Ti2O3(01-12)/Ru(0001) interface, fit 4 by r2SCAN+rVV10 -> work of separation 2.74 J/m², shortest distance across 2.19 Å, contact potential -2.15 eV
P4/mmm TlAlF4(001) on Cmcm MgTi2O5(110) by r2SCAN+rVV10 -> work of separation 0.353 J/m², shortest distance across 2.45 Å, interface dipole -0.490 eV
R-3m KLaO2(0001) on P42/mnm MgH2(110) by r2SCAN+rVV10 -> work of separation 0.194 J/m², shortest distance across 2.64 Å, interface dipole -0.571 eV
ScVO4(100)/hexagonal MoTe2(0001) interface by r2SCAN+rVV10 -> work of separation 0.349 J/m², shortest distance across 3.13 Å, interface dipole 0.178 eV
P21/m V2O5(001) on Fm-3m SrF2(111) by r2SCAN+rVV10 -> work of separation 0.217 J/m², shortest distance across 2.71 Å, interface dipole -0.249 eV
PrB6(111)/Ti(0001) interface by r2SCAN+rVV10 -> work of separation 4.14 J/m², shortest distance across 2.39 Å, contact potential -0.630 eV
Re(0001)/BeSe(111)A interface by r2SCAN+rVV10 (remark: this method failed a lab check: work of separation) -> work of separation 1.64 J/m²
Ni2Si(101)/SrZn2P2(0001) interface by r2SCAN+rVV10 (remark: this method failed a lab check: work of separation) -> work of separation 1.88 J/m²
Pm-3m Cu3Au(100) on Fm-3m HoN(100) by r2SCAN+rVV10 (remark: this method failed a lab check: work of separation) -> work of separation 1.93 J/m²
ZrH2(101)/hexagonal YSi2(10-10) interface by r2SCAN+rVV10 -> work of separation 2.04 J/m², shortest distance across 2.32 Å, contact potential -0.729 eV
PtIn2(111)/NiSi2(111) interface by r2SCAN+rVV10 -> work of separation 1.60 J/m², shortest distance across 2.53 Å, contact potential -0.477 eV
FeCo(110)/Cr(110) interface by r2SCAN+rVV10 -> work of separation 5.45 J/m², shortest distance across 2.52 Å, contact potential 0.0573 eV
PrH2(111)/KPrTe2(10-14) interface by r2SCAN+rVV10 (remark: this method failed a lab check: work of separation) -> work of separation 0.679 J/m²
IrO2(110)/TaB2(10-12) interface by r2SCAN+rVV10 -> work of separation 4.71 J/m², shortest distance across 2.05 Å, contact potential 1.86 eV
R-3c LaAlO3(10-14) on I-42d CuGaS2(110), fit 2 by r2SCAN+rVV10 -> work of separation 1.34 J/m², shortest distance across 1.89 Å, interface dipole -1.31 eV
Fd-3m LaRh2(110) on Im-3m W(110) by r2SCAN+rVV10 -> work of separation 4.58 J/m², shortest distance across 2.43 Å, contact potential -1.10 eV